According to DFT (PBEsol), atomic H_ads on the (110) face of W [Im-3m] (unreconstructed stepped (5 4 -1) slab, [1-11]-oriented steps, terraces 11.6 Å wide, one H adatom every 8.2 Å along the step, bound to 2 W at the step base and 1 terrace W) has a Δz above the unrelaxed step-edge atoms of -1.12 Å, a Δx from the unrelaxed step edge (+x towards the lower terrace) of 2.30 Å and a shortest hydrogen-tungsten distance of 1.92 Å.
At the DFT (PBEsol) level, atomic C_ads on the (111) face of Ir [Fm-3m] (C adsorbed in a threefold fcc hollow at the close-packed B step (triangular microfacet), coordinated to 2 Ir in the terrace and 1 at the step base, one adsorbate every 8.1 Å along the step, unreconstructed stepped (332) with 12.5 Å wide terraces) shows a Δz above the unrelaxed step-edge atoms of -0.99 Å, a Δx from the unrelaxed step edge (+x towards the lower terrace) of 2.43 Å and a shortest carbon-iridium distance of 1.96 Å.